Calculated properties

Compound; Space group; Functional; Atomic volume [Å^3/atom]
Li3CuHgZnSnSiS8; P1; r2SCAN; 20.8